Calculated properties

Task: estimate the SCAN result for HfZnO<sub>3</sub> [R3c].
Answer: mean electron effective mass 0.40 m_e

Q: What does DFT-PBE give for ZrHf<sub>2</sub>SiO<sub>8</sub> [Cm] (at 10 GPa) (remark: doubtful)?
A: The mean electron effective mass is 2.60 m_e.

Q: What does DFT-PBEsol give for Cd3S2Se [P3m1]?
A: The mean electron effective mass is 0.09 m_e.

Task: estimate the SCAN result for MgHfO<sub>3</sub> (magnesium hafnate) [P4mm].
Answer: mean electron effective mass 0.42 m_e

Q: What does GLLB-SC give for PtK<sub>2</sub>C<sub>2</sub> [P-3m1] (+1% uniaxial strain along [11-20]) (remark: doubtful)?
A: The mean electron effective mass is 0.36 m_e.

Q: What does DFT (LDA) give for MnNaAs [P4/nmm] (-1.2% biaxial strain in the (110) plane) (remark: doubtful: the gap is so narrow that the bands may be inverted)?
A: The mean electron effective mass is 1.51 m_e.

Q: What does DFT-PBEsol give for Na2TeO3 [Pma2] (+1.5% uniaxial strain along [100])?
A: The mean electron effective mass is 1.00 m_e.

Task: estimate the DFT-r2SCAN result for Hf<sub>2</sub>BiKO<sub>6</sub> [Pmm2] (+3% uniaxial strain along [100]).
Answer: mean electron effective mass 1.32 m_e

Task: estimate the mBJ result for Li<sub>2</sub>TeO<sub>3</sub> (lithium tellurite) [Cc] (+0.5% biaxial strain in the (100) plane).
Answer: mean electron effective mass 1.32 m_e

Q: What does AM05 give for CdZn5O6 [Cm] (+0.8% biaxial strain in the (100) plane)?
A: The mean electron effective mass is 0.12 m_e.

Q: What does DFT-PBEsol give for Mg2CdZn2S5 [Imm2]?
A: The mean electron effective mass is 0.20 m_e.

Task: estimate the r2SCAN+rVV10 result for GeSe2 [Ibam].
Answer: mean electron effective mass 0.47 m_e

Task: estimate the DFT-r2SCAN result for CuAlCl4 [P2/m] (-2.4% uniaxial strain along [100]).
Answer: mean electron effective mass 0.48 m_e

Task: estimate the DFT-PBEsol result for PbHfO3 [Amm2] (+2.4% biaxial strain in the (100) plane).
Answer: mean electron effective mass 0.35 m_e

Task: estimate the DFT-PBEsol result for AlLiNa<sub>2</sub>H<sub>6</sub> [Fm-3m] (remark: doubtful).
Answer: mean electron effective mass 0.54 m_e

Task: estimate the PBE+D3(BJ) result for Mo<sub>4</sub>SeS<sub>7</sub> [Cm] (+2.25% biaxial strain in the (001) plane) (remark: doubtful).
Answer: mean electron effective mass 0.66 m_e